ordered Ba0.5Sr0.5ZnSn [P-3m1], (0001) plane strained biaxially by -2.4% by DFT (LDA) → density of states N(E) averaged over approximately EF ± 0.2 eV 0.316 states/eV per atom